Compound; Space group; System; Functional; Calculated minimum direct band gap [eV]
Cs2In2As2O (110); C2/m; d_slab = 12.1 Å; DFT-PBEsol; 0.918